N on O's site in amorphous In-Zn oxide (In:Zn = 1:1), at an O site originally bonded to Zn at 1.87 Å, Zn at 1.95 Å, In at 2.03 Å, Fermi level at the conduction band minimum, against ½N2 and ½O2 by HSE06 (remark: a learned potential made the glass; not checked against measurements, and a related check on crystals missed; a single hole may be bound too weakly; one site in one model) -> formation energy in charge state 0 4.40 eV
Mo(110)/m-HfO₂(010)/Mo(110) (+5.6 O/nm²), Hf atom (bonded to 7 O at 2.08 to 2.27 Å; 3.1 Å into the monoclinic HfO2(010) from the electrode's outer plane) in a stack by r²SCAN (remark: one small model of the interface) -> Bader charge on Hf in the ground state 2.71 e, number of extra electrons on the core-ionised atom in bands within approximately 1 eV of the Fermi level 0.40
gas-phase DEA channel CF₃COOH + e⁻ → CF₃ + HOCO⁻, parent molecule: trifluoroacetic acid by ωB97M-V//ωB97X-D3(BJ) (remark: not checked against measurements) -> thermodynamic threshold energy at 0 K 2.41 eV
amorphous InGaZnO4 of low density (4.75 g/cm³), In atom (bonded to 5 O at 2.08 to 2.16 Å), defect-free, quenched sample 4 by r²SCAN (remark: such values missed their lab check, which had only other elements; a learned potential made the glass) -> ¹¹⁵In NQCC (C_Q) 241 MHz, asymmetry ηQ of the quadrupole coupling tensor 0.62
HCOO on Ru(101̄1) by rev-vdW-DF2 (remark: this method missed its lab check) -> formation energy taking H₂O(g), CH₄(g) and H₂(g) as reference states 0.52 eV
amorphous In-Ga-Zn-O (In:Ga:Zn = 2:1:1), Ga atom (bonded to 4 O; 3.00 Å from the defect) at interstitial H (charge -1; as H on metal; nearest metals In at 1.7 Å, Zn at 2.3 Å, Ga at 3.0 Å, In at 3.4 Å and In at 3.4 Å) by HSE06 on r2SCAN geometries (remark: such values missed their lab check; a learned potential made the glass; usually not the lowest form at this charge) -> ⁷¹Ga quadrupole coupling constant (C_Q) 13.7 MHz
reaction Si₂Cl₆(g) + e⁻ → Si(SiCl₃)Cl₂⁺(g) + Cl(g) + 2e⁻ by CCSD(T)//ωB97X-D3(BJ) (remark: not checked against measurements) -> thermodynamic threshold energy at 0 K 12.14 eV
otherwise H-passivated (110) surface of Si, band of the Ge-H stretch of GeH bonded to three Si (one mode per cell) at the reacting site before the step Cl* + H* → HCl(g) (at two bonded surface atoms (Si-Cl and Ge-H)), 1.3 nm² surface cell by rev-vdW-DF2 -> ⟨d⟩ of the stretching bonds 1.554 Å